DFT results

formula; space group; functional; remark; result
Ag2CuAl; P4/mmm, #123; MACE-MPA-0 (machine-learned potential); -; lowest optical phonon at the zone centre (negative if imaginary) 80.52 cm⁻¹
ZrSi5N8; R-3m, #166; DFT-PBEsol; -; "elastic constant C13 120.2 GPa; elastic constant C33 501.2 GPa; elastic constant C44 171.6 GPa; Poisson's ratio (Hill average) 0.216; longitudinal speed of sound in a polycrystal 10.68 km/s; transverse speed of sound in a polycrystal 6.429 km/s"
Pb3CGe2; P3m1, #156; DFT-PBE; -; lowest optical phonon at the zone centre (negative if imaginary) 27.01 cm⁻¹
MoFe2Al; Fm-3m, #225; DFT-PBE; not the ground state; net magnetic moment 0.21 μB per atom